DFT results

r²SCAN on r²SCAN+rVV10 geometries gives a Ge atom (bonded to 4 F, and to Cu of the surface) of intact adsorbed GeF4 on clean Cu(111) (surface coverage 1.14 nm⁻²) (remark: at best metastable, as a reacted form is lower) a Ge Bader charge (ground state) of 1.83 e, a Bader atomic charge q(Ge) in the core-hole final state, hole charge counted of 1.99 e and an increase in the adsorbate's Bader electron population with the core hole (an overestimate of the charge transfer) of 0.73.

transition-state theory on PBE0-D3(BJ)//ωB97M-V gives the gas-phase reaction Zr(MeCp)(OiPr)3 → Zr(MeCp)H(OiPr)2 + Me2CO (remark: not checked against measurements; the saddle lies below the separated products) a common logarithm of the unimolecular rate coefficient in the high-pressure limit (s⁻¹), 200 °C of -9.4, a common logarithm of the unimolecular rate coefficient in the high-pressure limit (s⁻¹), 300 °C of -5.6 and a common logarithm of the unimolecular rate coefficient in the high-pressure limit (s⁻¹), 400 °C of -2.9.

RPBE ΔSCF on r²SCAN+rVV10 geometries predicts that a surface Ru atom (bonded to H, 6 Al and 4 Ru; 0.1 Å above the adsorbate-free surface's top heavy atom) beside reacted SiH(NMe2)3 (split into C6H18N3Si (on Ru) and H (on Ru)) on bare RuAl(110) (coverage 1.00 per nm²) (remark: its lab check passed, but had no case like this; other products may be lower) has a binding energy offset of the ruthenium 3d5/2 photoemission peak from the substrate's own peak of -0.09 eV.

r²SCAN+rVV10//rev-vdW-DF2 predicts that the reaction Al(C2H5)2(EtCp)* → Al(C2H5)2* + (EtCp)* on Al/Ni-terminated NiAl(110) (remark: the same calculation in rev-vdW-DF2 missed its lab check; a bond is so stretched that an adsorbate may be little more than its pieces; only an estimate, as no saddle converged) has an Ea from the adsorbed reactant of 0.43 eV.

rev-vdW-DF2 gives Mo(NH2)Br on Mo/N-terminated β-Mo2N(001) (remark: this method missed its lab check; the program warned about an electronic state) a formation energy referenced to solid Mo and gas-phase HBr, NH3 and H2 of -2.20 eV.

a collision-limit estimate on PBE0-D3(BJ) predicts that the gas-phase reaction ZnClBr → ZnBr + Cl (remark: not checked against measurements) has a log10 of the upper-bound first-order rate constant (s⁻¹) in the high-pressure limit at 200 °C of -29.4, a log10 of the upper-bound first-order rate constant (s⁻¹) in the high-pressure limit at 300 °C of -21.4 and a log10 of the upper-bound first-order rate constant (s⁻¹) in the high-pressure limit at 400 °C of -15.7.

B3LYP-D4/C-PCM gives the first transition state in the aqueous cleavage of the Si-O bond of Si(OH)2(O⁻)-OSiH3 (a cluster model of SiO2 in an alkali) by OH⁻ (3 further explicit waters, etchant at 1 mol/L, associative path; at this point: Si-O forms) (remark: continuum solvation is poor at so high a charge) a Si–O distance to the leaving group of 1.721 angstrom, an imag. freq. (abs. value) of 207 1/cm, an internuclear distance of the nascent Si–O bond of 2.293 angstrom and an attack angle relative to the bond to the leaving group of 169 °.

r²SCAN+rVV10 predicts that orthorhombic antipolar ZrO2 (space group No. 61, Pbca) containing germanium on 6.25% of its cation sites (0% biaxial strain relative to the polar phase's (111) plane, lowest-energy orientation for this phase, one Zr30Ge2O64 SQS cell) has a mean Bader net atomic charge on germanium of 2.48 e, a mean Bader net atomic charge on zirconium of 2.69 e and a mean Bader net atomic charge on oxygen of -1.34 e.

r²SCAN+rVV10//rev-vdW-DF2 gives HfBr4 (solid) (molecular crystal, space group Pa-3, 8 formula units per primitive cell, hypothetical packing copied from the Ti analogue) (remark: the same calculation in rev-vdW-DF2 missed its lab check on differences between like compounds; melting and decomposition are ignored; the real compound may be bridged, and far less volatile) a log10(p_vap/Pa) at -50 °C of 0.0, a log10(p_vap/Pa) at 0 °C of 2.5, a log10(p_vap/Pa) at 25 °C of 3.4, a log10(p_vap/Pa) at 50 °C of 4.2 and a temperature giving 1 Torr saturation vapor pressure over the solid of 264 K.

r²SCAN+rVV10 predicts that In on Zn's site in ZnTe (F-43m) (remark: this charge state isn't settled) has a nearest-neighbour In–Te distance, charge state +1 of 2.76 angstrom, a Δr(In) from the lattice site, q = +1 of 0.05 angstrom, a nearest-neighbour In–Te distance, charge state 0 of 2.87 angstrom and a Δr(In) from the lattice site, q = 0 of 0.13 angstrom.

CCSD(T)//ωB97X-D3(BJ) predicts that the gas-phase reaction between MoO2I2 and H2 yielding the addition product Mo(OH)2I2 (remark: not checked against measurements) has a ΔH_rxn at 298 K of 38.8 kJ/mol.

GGA-PBEsol predicts that the band of the O-H stretch of OH bonded to Si (3 modes per cell) at the reacting site before the step O-H* + SiMe3Cl → O-SiMe2Cl* + CH4 on α-cristobalite SiO2(101) with 4.9 single silanols per nm² (1.6 nm² cell) (remark: not checked against measurements; rough, from few k-points) has a sum of the two in-plane components of the infrared intensity per cell of 1200 km/mol.

r²SCAN+rVV10//rev-vdW-DF2 gives the reaction BC* → B* + C* on Si-terminated tetragonal WSi2(112) (remark: not checked against measurements; an adsorbed atom has sunk below the surface; the surface itself rearranges) a reaction energy E_rxn, non-interacting separate adsorbates of 1.00 eV.

PBE0-D3(BJ) predicts that the gas-phase reaction TaMeCl4 → TaMeCl3 + Cl has a d(Ta-Cl) to the leaving ligand in the reactant of 2.313 angstrom, a total Mayer-Wiberg bond order to the leaving ligand of 0.95, a relaxed bond force constant k_relaxed for the bond that dissociates of 224 N/m, a total Bader charge of the departing ligand in the reactant complex of -0.56 e and a vertical bond dissociation energy, electronic energy only of 461 kJ/mol.

r²SCAN gives an In atom (bonded to 6 O; 2.83 Å from the defect) at an O vacancy holding two H (charge +2; as one H on metal and a hydroxyl; the missing O was bonded to 2 In, 1 Ga and 1 Zn; nearest metals In at 1.6 Å, Ga at 2.4 Å, In at 2.5 Å, Zn at 2.8 Å and In at 3.7 Å) in a-In–Ga–Zn–O with cation ratio In:Ga:Zn = 4:1:1 (remark: such values missed their lab check, which had only other elements; a learned potential made the glass) a ¹¹⁵In NQCC (C_Q) of 178 MHz and a ηQ of 0.80.

r²SCAN predicts that the Σ31 (7-32)[11-2] symmetric tilt grain boundary in bcc Nb (remark: not checked against measurements) has a work of decohesion to relaxed, pristine free surfaces of 3.99 J m⁻² and a W_sep (perfect crystal, cleaved on the boundary planes) of 5.03 J m⁻².